DFT results

monoclinic SrBa5Se2Te4 (C2/m, #12) by HSE06 hybrid DFT (remark: doubtful: it includes the strain energy of another functional's geometry) => energy relative to the composition-weighted average of Sr3SeTe2 and Ba3SeTe2 in their Immm forms 6.869 meV per atom